r²SCAN run on W at the Σ5 (001) twist boundary in face-centred cubic Rh, on the Rh site under the strongest compression, 1 solute/0.72 nm² (remark: this method missed its lab check) finished: E_seg relative to a substitutional site in bulk Rh (negative if bound) = 0.07 eV
RPBE run on Co at the Rh(111)/TiN(111) coincidence interface with N-terminated TiN, solute coverage 1 atom per 1.00 nm², 16:13 coincidence cell, 13.9° rotation, TiN strained -0.4% and -0.4% (remark: not checked against measurements; an idealized interface, with no sites tried inside the TiN) finished: ΔE_seg for the most stable segregation site, bulk Rh substitutional reference (negative = attractive) = -0.28 eV
r²SCAN run on titanium at the coincidence-lattice interface of rhodium (111) with the tantalum-terminated (0001) face of WC-type TaN, solute at an Rh site, 3.3 Å from the interface plane, 1.00 nm² of interface per solute atom, matching 16:13 surface unit cells, rotated 13.9°, TaN at 1.5% and 1.5% strain (remark: not checked against measurements; an idealized interface, with no sites tried inside the TaN) finished: E_seg relative to a substitutional site in bulk Rh (negative if bound) = 0.26 eV